Computed values

Calculations on the (10-1) face of CuMg2V2O8 (P21/c) (O-terminated, with O and O beneath) with r²SCAN yield an outer atoms move out from slab middle (O) of 0.11 Å.
With r²SCAN, we obtain for the (001) face of Mg4InSn5 (P4/mmm) (terminated by half a layer of In, with Sn beneath) an outer atoms move out from slab middle (In) of -0.25 Å.
With r²SCAN+rVV10, we obtain for the (100) surface of Ca3In2As4 (Pnnm) (ending in half a plane of Ca over In) an outer atoms move out from slab middle (Ca) of -0.29 Å.
With r²SCAN, we obtain for the (021) face of NpSi (Cmcm) (Np-terminated, with Si beneath) an outer atoms move out from slab middle (Np) of -0.06 Å.